formula, space group, functional, result
Au₂In₅Sc₄, #10, r2SCAN, field gradient Vzz (Au) 20.5 ×10²¹ V/m²; field gradient's asymmetry (Au) 0.86; quadrupole coupling size (Au) 272 MHz; highest NQR line (Au) 151 MHz
Li4OsO5, I4/m, r2SCAN, field gradient Vzz (Os) 13.7 ×10²¹ V/m²; field gradient's asymmetry (Os) 0.00
Al₂HgSe₃, #12, r²SCAN+rVV10, field gradient Vzz (Hg) 7.37 ×10²¹ V/m²; field gradient's asymmetry (Hg) 0.85; quadrupole coupling size (Hg) 68.9 MHz; highest NQR line (Hg) 38.4 MHz
As₂Au₄Sr, #136, r2SCAN, field gradient Vzz (Au) -8.58 ×10²¹ V/m²; field gradient's asymmetry (Au) 0.45
MgSiY, #189, r2SCAN, field gradient Vzz (Y) 3.13 ×10²¹ V/m²; field gradient's asymmetry (Y) 0.30; field gradient Vzz (Mg) 0.56 ×10²¹ V/m²; field gradient's asymmetry (Mg) 0.76; quadrupole coupling size (Mg) 2.67 MHz; highest NQR line (Mg) 0.736 MHz
Sr2AuGa3Sn4, P-4m2, r2SCAN, field gradient Vzz (Au) -7.44 ×10²¹ V/m²; field gradient's asymmetry (Au) 0.00
Zr2Cu2Au, P4/mbm, r2SCAN, field gradient Vzz (Au) 30.1 ×10²¹ V/m²; field gradient's asymmetry (Au) 0.00; quadrupole coupling size (Au) 399 MHz; highest NQR line (Au) 199 MHz
Au₂FeLa₆, #14, r2SCAN, field gradient Vzz (Au) 10.6 ×10²¹ V/m²; field gradient's asymmetry (Au) 0.81; quadrupole coupling size (Au) 141 MHz; highest NQR line (Au) 77.6 MHz
AuNbPd₂, #59, r2SCAN, field gradient Vzz (Au) 12.6 ×10²¹ V/m²; field gradient's asymmetry (Au) 0.61; quadrupole coupling size (Au) 167 MHz; highest NQR line (Au) 88.7 MHz
AlCaGa₂Pt, #44, r2SCAN, field gradient Vzz (Pt) -8.71 ×10²¹ V/m²; field gradient's asymmetry (Pt) 0.72
IrMg₂Si₂, #127, r2SCAN, field gradient Vzz (Ir) 40.4 ×10²¹ V/m²; field gradient's asymmetry (Ir) 0.00
HgNiO₆Pu, #15, r²SCAN+U, field gradient Vzz (Hg) -55.3 ×10²¹ V/m²; field gradient's asymmetry (Hg) 0.36; quadrupole coupling size (Hg) 518 MHz; highest NQR line (Hg) 265 MHz
Ag₆Ba₁₂Ir, #148, r2SCAN, field gradient Vzz (Ir) -6.51 ×10²¹ V/m²; field gradient's asymmetry (Ir) 0.00; quadrupole coupling size (Ir) 129 MHz; highest NQR line (Ir) 64.3 MHz
Ca₂IrZn₇, #115, r2SCAN, field gradient Vzz (Ir) -5.06 ×10²¹ V/m²; field gradient's asymmetry (Ir) 0.00; quadrupole coupling size (Ir) 99.9 MHz; highest NQR line (Ir) 50.0 MHz
CuFe₂Pt, #65, r2SCAN, field gradient Vzz (Pt) -8.39 ×10²¹ V/m²; field gradient's asymmetry (Pt) 0.80
Ba₂IrO₆Pd, #12, r2SCAN, field gradient Vzz (Ir) 33.3 ×10²¹ V/m²; field gradient's asymmetry (Ir) 0.40
Ga₃Pd₂PtSc₃, #189, r2SCAN, field gradient Vzz (Pt) 20.0 ×10²¹ V/m²; field gradient's asymmetry (Pt) 0.00
SrPtBi, I41md, r²SCAN+rVV10, field gradient Vzz (Pt) 24.9 ×10²¹ V/m²; field gradient's asymmetry (Pt) 0.00
Ta2RuAu, I4/mmm, r2SCAN, field gradient Vzz (Au) -2.00 ×10²¹ V/m²; field gradient's asymmetry (Au) 0.00; quadrupole coupling size (Au) 26.5 MHz; highest NQR line (Au) 13.2 MHz
Al₉Pt₄Sc₁₁, #65, r2SCAN, field gradient Vzz (Pt) 35.1 ×10²¹ V/m²; field gradient's asymmetry (Pt) 0.63
Ag₂GeHgTe₄, #121, r²SCAN+rVV10, field gradient Vzz (Hg) 9.16 ×10²¹ V/m²; field gradient's asymmetry (Hg) 0.00; quadrupole coupling size (Hg) 85.8 MHz; highest NQR line (Hg) 42.9 MHz
MnPtRh₂, #123, r2SCAN, field gradient Vzz (Pt) -4.73 ×10²¹ V/m²; field gradient's asymmetry (Pt) 0.55
Ag₂AuBr₈Pb, #10, r²SCAN+rVV10, field gradient Vzz (Ag) 4.88 ×10²¹ V/m²; field gradient Vzz (Au) -15.6 ×10²¹ V/m²; field gradient's asymmetry (Au) 0.31
AuCu₃Zn₂, #15, r2SCAN, field gradient Vzz (Au) 9.40 ×10²¹ V/m²; field gradient's asymmetry (Au) 0.05; quadrupole coupling size (Au) 124 MHz; highest NQR line (Au) 62.2 MHz
PtIrO4, Cmmm, r2SCAN, field gradient Vzz (Ir) 16.7 ×10²¹ V/m²; field gradient's asymmetry (Ir) 0.76; quadrupole coupling size (Ir) 330 MHz; highest NQR line (Ir) 180 MHz
C₁₀H₉Cl₂HgN₃, #2, r²SCAN+rVV10, field gradient Vzz (Hg) 23.4 ×10²¹ V/m²; field gradient's asymmetry (Hg) 0.51; quadrupole coupling size (Hg) 219 MHz; highest NQR line (Hg) 114 MHz
SbTi₆Zn, #200, r2SCAN, field gradient Vzz (Ti) 3.30 ×10²¹ V/m²; field gradient's asymmetry (Ti) 0.90; quadrupole coupling size (Ti) 19.7 MHz; highest NQR line (Ti) 3.86 MHz; field gradient Vzz (Zn) -0.29 ×10²¹ V/m²; field gradient's asymmetry (Zn) 0.20
AuBaMg₄Zn₂, #166, r2SCAN, field gradient Vzz (Au) 8.68 ×10²¹ V/m²; field gradient's asymmetry (Au) 0.00
BaIr2Al9, P6/mmm, r2SCAN, field gradient Vzz (Ir) -10.1 ×10²¹ V/m²; field gradient's asymmetry (Ir) 0.00
Sr2PtIn, Amm2, r2SCAN, field gradient Vzz (Pt) -19.2 ×10²¹ V/m²; field gradient's asymmetry (Pt) 0.64
Y3Mg3IrCuAu, P-6, r2SCAN, field gradient Vzz (Au) 15.3 ×10²¹ V/m²; field gradient's asymmetry (Au) 0.00; quadrupole coupling size (Au) 202 MHz; highest NQR line (Au) 101 MHz
AuB₂Nb₂, #65, r2SCAN, field gradient Vzz (Au) 9.70 ×10²¹ V/m²; field gradient's asymmetry (Au) 0.69